DFT results

According to r2SCAN+rVV10, C14H18I2N2P2 (No. 4) has a n(N 2p) per atom summed over filled states of 3.4, a DOS-weighted average of E − E_VBM over occupied N 2p states of -4.85 eV, a n(I 5p) per atom summed over filled states of 5.3 and a DOS-weighted average of E − E_VBM over occupied I 5p states of -1.07 eV.

At the r2SCAN level, PtIn5 (No. 140) shows a n(Pt 5d) per atom summed over filled states of 9.0, a mean energy of the filled platinum 5d states measured from the Fermi level of -3.79 eV, a n(In 5s) per atom summed over filled states of 1.1, a mean energy of the filled indium 5s states measured from the Fermi level of -5.44 eV, a n(In 5p) per atom summed over filled states of 1.9 and a mean energy of the filled indium 5p states measured from the Fermi level of -3.82 eV.

According to r2SCAN, Sc4AlN3 (No. 194) has a n(Sc 3d) per atom summed over filled states of 1.5, a mean energy of the filled scandium 3d states measured from the Fermi level of -3.15 eV, a n(Al 3p) per atom summed over filled states of 2.4, a mean energy of the filled aluminum 3p states measured from the Fermi level of -2.07 eV, a n(N 2p) per atom summed over filled states of 4.2 and a mean energy of the filled nitrogen 2p states measured from the Fermi level of -3.90 eV.

According to r2SCAN, Nb4NiBi2 (No. 140) has a n(Nb 4d) per atom summed over filled states of 4.3, a mean energy of the filled niobium 4d states measured from the Fermi level of -2.16 eV, a n(Ni 3d) per atom summed over filled states of 8.7, a mean energy of the filled nickel 3d states measured from the Fermi level of -2.80 eV, a n(Bi 6s) per atom summed over filled states of 1.6 and a mean energy of the filled bismuth 6s states measured from the Fermi level of -11.60 eV.

At the r2SCAN level, BiIr4S8 (C2/m) shows a n(Bi 6s) per atom summed over filled states of 2.0, a mean energy of the filled bismuth 6s states measured from the Fermi level of -10.90 eV, a n(Bi 6p) per atom summed over filled states of 2.5, a mean energy of the filled bismuth 6p states measured from the Fermi level of -3.33 eV, a n(Ir 5d) per atom summed over filled states of 7.5 and a mean energy of the filled iridium 5d states measured from the Fermi level of -3.57 eV.

According to r2SCAN, LaPd6Pt6 (No. 71) has a n(La 5d) per atom summed over filled states of 1.9, a mean energy of the filled lanthanum 5d states measured from the Fermi level of -3.13 eV, a n(La 4f) per atom summed over filled states of 0.2, a mean energy of the filled lanthanum 4f states measured from the Fermi level of -2.09 eV, a n(Pd 4d) per atom summed over filled states of 9.3 and a mean energy of the filled palladium 4d states measured from the Fermi level of -2.42 eV.

At the r2SCAN level, ordered Nb2In0.5Al0.5C (No. 187) shows a n(Al 3p) per atom summed over filled states of 2.1, a mean energy of the filled aluminum 3p states measured from the Fermi level of -2.95 eV, a n(C 2p) per atom summed over filled states of 3.1 and a mean energy of the filled carbon 2p states measured from the Fermi level of -4.73 eV.

According to r2SCAN, Cu5Si (No. 38) has a n(Cu 3d) per atom summed over filled states of 9.8, a mean energy of the filled copper 3d states measured from the Fermi level of -3.44 eV, a n(Si 3p) per atom summed over filled states of 3.3 and a mean energy of the filled silicon 3p states measured from the Fermi level of -5.03 eV.

According to r2SCAN+rVV10, LiCl·2H2O (P21/c) has a n(O 2p) per atom summed over filled states of 5.0, a DOS-weighted average of E − E_VBM over occupied O 2p states of -3.61 eV, a n(H 1s) per atom summed over filled states of 0.4, a DOS-weighted average of E − E_VBM over occupied H 1s states of -6.34 eV, a n(Cl 3p) per atom summed over filled states of 5.7 and a DOS-weighted average of E − E_VBM over occupied Cl 3p states of -0.52 eV.

At the r2SCAN+U level, La4CuMn3O12 (No. 2) shows a n(La 5d) per atom summed over filled states of 1.1, a mean energy of the filled lanthanum 5d states measured from the Fermi level of -4.21 eV, a n(La 4f) per atom summed over filled states of 0.2, a mean energy of the filled lanthanum 4f states measured from the Fermi level of -3.27 eV, a n(Cu 3d) per atom summed over filled states of 9.2 and a mean energy of the filled copper 3d states measured from the Fermi level of -4.32 eV.

According to r2SCAN, epsilon-Fe2N (No. 162) has a n(Fe 3d) per atom summed over filled states of 6.5, a mean energy of the filled iron 3d states measured from the Fermi level of -3.45 eV, a n(N 2p) per atom summed over filled states of 4.4 and a mean energy of the filled nitrogen 2p states measured from the Fermi level of -6.59 eV.

According to r2SCAN+rVV10, RhBr2Cl (No. 70) has a n(Rh 4d) per atom summed over filled states of 7.8, a DOS-weighted average of E − E_VBM over occupied Rh 4d states of -2.18 eV, a n(Br 4p) per atom summed over filled states of 5.2, a DOS-weighted average of E − E_VBM over occupied Br 4p states of -2.72 eV, a n(Cl 3p) per atom summed over filled states of 5.3 and a DOS-weighted average of E − E_VBM over occupied Cl 3p states of -3.23 eV.

At the r2SCAN level, NiPdGa (No. 8) shows a n(Ga 4p) per atom summed over filled states of 2.2 and a mean energy of the filled gallium 4p states measured from the Fermi level of -4.11 eV.

According to r2SCAN+rVV10, ScCr2Te4 (No. 12) has a n(Sc 3d) per atom summed over filled states of 1.8, a mean energy of the filled scandium 3d states measured from the Fermi level of -2.85 eV, a n(Cr 3d) per atom summed over filled states of 4.9, a mean energy of the filled chromium 3d states measured from the Fermi level of -2.44 eV, a n(Te 5s) per atom summed over filled states of 1.8 and a mean energy of the filled tellurium 5s states measured from the Fermi level of -11.67 eV.

According to r2SCAN+rVV10, ordered AgI0.5Br0.25Cl0.25 (No. 121) has a n(Ag 4d) per atom summed over filled states of 9.9, a DOS-weighted average of E − E_VBM over occupied Ag 4d states of -2.62 eV, a n(I 5p) per atom summed over filled states of 5.4, a DOS-weighted average of E − E_VBM over occupied I 5p states of -2.39 eV, a n(Br 4p) per atom summed over filled states of 5.6 and a DOS-weighted average of E − E_VBM over occupied Br 4p states of -2.67 eV.

According to r2SCAN, CuSe3Br (Pmna) has a n(Cu 3d) per atom summed over filled states of 9.8, a DOS-weighted average of E − E_VBM over occupied Cu 3d states of -1.43 eV, a n(Se 4p) per atom summed over filled states of 4.0, a DOS-weighted average of E − E_VBM over occupied Se 4p states of -3.65 eV, a n(Br 4p) per atom summed over filled states of 5.6 and a DOS-weighted average of E − E_VBM over occupied Br 4p states of -2.70 eV.